Calculated properties

We ran r2SCAN (on a learned potential's structure, lead ang: 27) on a Σ19(116) grain boundary in Cu with C at interstitial site 1 and substitutional C at the loose site and found that its specific resistance is 0.395 fΩ m².